First-principles data

- SrNa2Se2 (space group P-3m1, No. 164), +2% biaxial strain parallel to (11-20), zero out-of-plane strain: MACE-MPA-0+D3(BJ) (machine-learned potential) E_strain 5.294 meV per atom, average of the two in-plane principal stresses (tension taken as positive) 1.492 GPa
- In8AlGaP6Sb4 (space group C2), +1.5% shear strain between [100] and [010]: PET-OMAD-S+D3(BJ) (machine-learned potential) E_strain 0.649 meV per atom, τ_shear 0.492 GPa
- L12-ordered CuAu3, (110) in-plane biaxial strain of +2%: DFT-PBEsol E_strain 6.772 meV per atom, average of the two in-plane principal stresses (tension taken as positive) 3.976 GPa
- fluorite-type In2Au, applied [001]–[110] shear of +5.4%: DFT-PBEsol (remark: doubtful) E_strain 4.386 meV per atom
- InCs2Sb (space group P2_1/m, No. 11), uniaxial [010] strain of +1%: DFT-PBEsol E_strain 0.372 meV per atom, uniaxial stress σ (positive in tension) 0.252 GPa
- IrMn (space group P4/mmm), +2.4% shear strain between [110] and [001]: DFT-HSE06 (remark: doubtful) E_strain 2.986 meV per atom, τ_shear 2.737 GPa
- InSnO4 (space group I-4m2, No. 119), (110) in-plane biaxial strain of -3.6%: PET-OMat-S (machine-learned potential) E_strain 11.22 meV per atom, average of the two in-plane principal stresses (tension taken as positive) -3.191 GPa
- pyrite-type PtN2, (111) in-plane biaxial strain of -1%: PET-MAD-S 1.6 (machine-learned potential) E_strain 2.866 meV per atom, average of the two in-plane principal stresses (tension taken as positive) -4.983 GPa
- PbSi6CGe6 (space group Cm), +1% biaxial strain in the (001) plane: PET-OMAD-S (machine-learned potential) E_strain 1.878 meV per atom, average of the two in-plane principal stresses (tension taken as positive) 1.487 GPa
- Ag2TeCl6 (space group R-3, No. 148), (11-20) in-plane biaxial strain of -1%: PET-OMAD-S+D3(BJ) (machine-learned potential) E_strain 0.445 meV per atom, average of the two in-plane principal stresses (tension taken as positive) -0.320 GPa
- chalcopyrite SnCdAs2 (space group I-42d, No. 122), uniaxial [100] strain of +2%: DFT-PBEsol E_strain 1.450 meV per atom, uniaxial stress σ (positive in tension) 0.882 GPa
- CsCl-type RhIn (space group Pm-3m), +1.5% uniaxial strain along [111], other dimensions held: SevenNet-l3i5 (machine-learned potential) E_strain 2.399 meV per atom, uniaxial stress σ (positive in tension) 2.923 GPa
- LaYScAlO6 (space group R3), -1.5% uniaxial strain along [11-20]: PET-MAD-S 1.6+D3(BJ) (machine-learned potential) E_strain 2.031 meV per atom, uniaxial stress σ (positive in tension) -3.449 GPa
- SC16 GaAs, ε = -4.5% along [111], all other strain components zero: rSCAN E_strain 19.97 meV per atom, uniaxial stress σ (positive in tension) -6.923 GPa
- Sn4PbSe5 (space group C2/m, No. 12), (001) in-plane biaxial strain of +2.4%: GAM E_strain 8.028 meV per atom, average of the two in-plane principal stresses (tension taken as positive) 1.706 GPa
- Ti8C2N3 (space group C2/m, No. 12), (001) in-plane biaxial strain of +1.5%: GFN1-xTB (tight binding) E_strain 5.895 meV per atom, average of the two in-plane principal stresses (tension taken as positive) 4.849 GPa
- orthorhombic Bi2Se3, +1.5% biaxial strain parallel to (001), zero out-of-plane strain: GFN1-xTB (tight binding) (remark: doubtful: it relaxed to a cell whose proportions differ from the given one's by over 8%) E_strain 4.901 meV per atom, average of the two in-plane principal stresses (tension taken as positive) 1.948 GPa
- gamma-Ge3N4 (space group Fd-3m, No. 227), (110) in-plane biaxial strain of -2.4%: DFT-r2SCAN (remark: doubtful: two programs disagree under PBEsol) E_strain 22.88 meV per atom
- CrRhPtPd (space group P4mm), +3% biaxial strain in the (100) plane: MACE-MPA-0 (machine-learned potential) E_strain 32.67 meV per atom, average of the two in-plane principal stresses (tension taken as positive) 11.47 GPa
- CsNaOsO4 (space group I-4), -1% uniaxial strain along [001]: DFT-PBEsol E_strain 0.176 meV per atom, uniaxial stress σ (positive in tension) -0.168 GPa
- Mo2TiHfO10 (space group P-1, No. 2), ε = +2.4% along [001], all other strain components zero: DFT-PBEsol E_strain 6.531 meV per atom, uniaxial stress σ (positive in tension) 5.420 GPa
- D022 VPt3 (space group I4/mmm), -3% uniaxial strain along [001], other dimensions held: MEAM (force field) E_strain 20.56 meV per atom, uniaxial stress σ (positive in tension) -15.84 GPa
- Bi2TeO6 (space group Cmce, No. 64), uniaxial [010] strain of -1%: DFT-PBEsol E_strain 0.540 meV per atom, uniaxial stress σ (positive in tension) -1.089 GPa
- VCo (space group Pm-3m, No. 221), uniaxial [110] strain of -1%: CHGNet 0.3.0 (machine-learned potential) E_strain -0.446 meV per atom, uniaxial stress σ (positive in tension) 1.425 GPa
- Cu3Sn (space group P63/mmc), +2.4% biaxial strain in the (11-20) plane, other dimensions held: PET-MAD-S 1.6 (machine-learned potential) E_strain 11.66 meV per atom, average of the two in-plane principal stresses (tension taken as positive) 5.206 GPa
- CuO (space group P42/mmc), +1.5% biaxial strain in the (110) plane: PET-OMAD-S (machine-learned potential) E_strain 1.634 meV per atom, average of the two in-plane principal stresses (tension taken as positive) 1.647 GPa
- AgHg2GaTe4 (space group I-42m), -0.75% biaxial strain in the (001) plane: PET-OMat-S (machine-learned potential) E_strain 0.442 meV per atom, average of the two in-plane principal stresses (tension taken as positive) -0.287 GPa
- Hg4Mg2SSe5 (space group P3m1, No. 156), (0001) in-plane biaxial strain of -2%: r2SCAN-L E_strain 5.101 meV per atom, average of the two in-plane principal stresses (tension taken as positive) -1.444 GPa
- scheelite-type VYO4, (100) in-plane biaxial strain of -2.4%: PET-OMat-S (machine-learned potential) E_strain 9.041 meV per atom, average of the two in-plane principal stresses (tension taken as positive) -4.908 GPa
- Cd2Hg2ZnSe5 (space group I-4m2), +2% uniaxial strain along [001], other dimensions held: DFT-r2SCAN E_strain 2.111 meV per atom, uniaxial stress σ (positive in tension) 1.321 GPa
- Ni5Fe (space group Cmmm, No. 65), ε = +4.5% along [001], all other strain components zero: EAM (force field) E_strain 14.25 meV per atom, uniaxial stress σ (positive in tension) 8.664 GPa
- C9H5N (space group P-1, No. 2), (010) in-plane biaxial strain of -1.5%: r2SCAN+D3(BJ) E_strain 0.980 meV per atom, average of the two in-plane principal stresses (tension taken as positive) -1.023 GPa